## orthorhombic Y2NiP (space group Amm2, orthorhombic)
DFT (r2SCAN) results
Bader partial charge averaged over Y sites: 1.60 e
Bader partial charge averaged over Ni sites: -1.40 e
Bader partial charge averaged over P sites: -1.80 e

## MgTa2O6 (space group P42/mnm)
DFT (r2SCAN) results
Bader partial charge averaged over Mg sites: 1.77 e
Bader partial charge averaged over Ta sites: 3.07 e
Bader partial charge averaged over O sites: -1.32 e

## rhombohedral Mg5Al9 (space group R-3m, rhombohedral)
DFT (r2SCAN) results
Bader partial charge averaged over Mg sites: 1.50 e
Bader partial charge averaged over Al sites: -0.83 e

## hexagonal Y3Mg3CuAuAl (space group P-6, hexagonal)
DFT (r2SCAN) results
Bader partial charge averaged over Y sites: 1.54 e
Bader partial charge averaged over Mg sites: 1.29 e
Bader partial charge averaged over Cu sites: -3.06 e
Bader partial charge averaged over Au sites: -2.90 e
Bader partial charge averaged over Al sites: -2.56 e

## trigonal BaLa2Co3O9 (space group P-3, trigonal)
r2SCAN+U results
Bader partial charge averaged over Ba sites: 1.57 e
Bader partial charge averaged over La sites: 2.18 e
Bader partial charge averaged over Co sites: 1.58 e
Bader partial charge averaged over O sites: -1.19 e

## hexagonal EuHg2 (space group P6/mmm, hexagonal)
DFT (r2SCAN) results
Bader partial charge averaged over Eu sites: 1.33 e
Bader partial charge averaged over Hg sites: -0.67 e

## rhombohedral Ba2RhPdGa6 (space group R-3m, rhombohedral)
DFT (r2SCAN) results
Bader partial charge averaged over Ba sites: 1.22 e
Bader partial charge averaged over Rh sites: -1.02 e
Bader partial charge averaged over Pd sites: -0.95 e
Bader partial charge averaged over Ga sites: -0.08 e

## Sc2AgAu2 (space group P4/mbm)
DFT (r2SCAN) results
Bader partial charge averaged over Sc sites: 1.67 e
Bader partial charge averaged over Ag sites: -0.36 e
Bader partial charge averaged over Au sites: -1.49 e

## rhombohedral Ac6NpO12 (space group R-3, rhombohedral)
r2SCAN+U results
Bader partial charge averaged over Ac sites: 2.26 e
Bader partial charge averaged over Np sites: 2.79 e
Bader partial charge averaged over O sites: -1.36 e

## Li2Pr2Ge3 (space group Cmcm)
DFT (r2SCAN) results
Bader partial charge averaged over Li sites: 0.84 e
Bader partial charge averaged over Pr sites: 1.41 e
Bader partial charge averaged over Ge sites: -1.50 e

## orthorhombic KPbRhO4 (space group Imma, orthorhombic)
DFT (r2SCAN) results
Bader partial charge averaged over K sites: 0.84 e
Bader partial charge averaged over Pb sites: 1.76 e
Bader partial charge averaged over Rh sites: 1.49 e
Bader partial charge averaged over O sites: -1.02 e

## orthorhombic In4BrCl3 (space group Pmn2_1, orthorhombic)
r2SCAN+rVV10 results
Bader partial charge averaged over In sites: 0.73 e
Bader partial charge averaged over Br sites: -0.68 e
Bader partial charge averaged over Cl sites: -0.74 e

## tetragonal Y2ScPt2 (space group P4/mbm, tetragonal)
DFT (r2SCAN) results
Bader partial charge averaged over Y sites: 1.67 e
Bader partial charge averaged over Sc sites: 1.08 e
Bader partial charge averaged over Pt sites: -2.21 e

## orthorhombic NiPt6Sb (space group Fmmm, orthorhombic)
DFT (r2SCAN) results
Bader partial charge averaged over Ni sites: 0.41 e
Bader partial charge averaged over Pt sites: -0.24 e
Bader partial charge averaged over Sb sites: 1.02 e

## orthorhombic YMgSi (space group Pnma, orthorhombic)
DFT (r2SCAN) results
Bader partial charge averaged over Y sites: 1.49 e
Bader partial charge averaged over Mg sites: 1.45 e
Bader partial charge averaged over Si sites: -2.94 e

## orthorhombic FeRh2Pt (space group Pmm2, orthorhombic)
DFT (r2SCAN) results
Bader partial charge averaged over Fe sites: 0.77 e
Bader partial charge averaged over Rh sites: -0.10 e
Bader partial charge averaged over Pt sites: -0.56 e

## monoclinic Ir2Zn3 (space group C2/m, monoclinic)
DFT (r2SCAN) results
Bader partial charge averaged over Ir sites: -0.70 e
Bader partial charge averaged over Zn sites: 0.47 e

## orthorhombic La3YSe4 (space group Cmmm, orthorhombic)
r2SCAN+rVV10 results
Bader partial charge averaged over La sites: 1.50 e
Bader partial charge averaged over Y sites: 1.75 e
Bader partial charge averaged over Se sites: -1.57 e

## Sc2PdZn (space group Fm-3m)
DFT (r2SCAN) results
Bader partial charge averaged over Sc sites: 1.54 e
Bader partial charge averaged over Pd sites: -1.96 e
Bader partial charge averaged over Zn sites: -1.12 e

## LaPd2P2 (space group I4/mmm)
DFT (r2SCAN) results
Bader partial charge averaged over La sites: 1.62 e
Bader partial charge averaged over Pd sites: -0.26 e
Bader partial charge averaged over P sites: -0.55 e

## rhombohedral Sr3La3ScTe8 (space group R-3m, rhombohedral)
r2SCAN+rVV10 results
Bader partial charge averaged over Sr sites: 1.44 e
Bader partial charge averaged over La sites: 1.64 e
Bader partial charge averaged over Sc sites: 1.69 e
Bader partial charge averaged over Te sites: -1.37 e

## rhombohedral Sr7CaMnFe7O24 (space group R3m, rhombohedral)
r2SCAN+U results
Bader partial charge averaged over Sr sites: 1.63 e
Bader partial charge averaged over Ca sites: 1.65 e
Bader partial charge averaged over Mn sites: 1.97 e
Bader partial charge averaged over Fe sites: 1.97 e
Bader partial charge averaged over O sites: -1.20 e

## rhombohedral Hf2VFe3 (space group R-3m, rhombohedral)
DFT (r2SCAN) results
Bader partial charge averaged over Hf sites: 1.24 e
Bader partial charge averaged over V sites: 0.29 e
Bader partial charge averaged over Fe sites: -0.92 e

## NaLiIrF6 (space group P-31c)
DFT (r2SCAN) results
Bader partial charge averaged over Na sites: 0.92 e
Bader partial charge averaged over Li sites: 0.92 e
Bader partial charge averaged over Ir sites: 2.16 e
Bader partial charge averaged over F sites: -0.67 e